Simulation summary

compound; symmetry; functional; remark; ΔE_mix vs. Pnma Sb₂Se₃ and Pnma Sb₂S₃ [meV atom⁻¹]
Sb2SeS2; Pnma; DFT (LDA); doubtful: it includes the strain energy of another functional's geometry; 0.735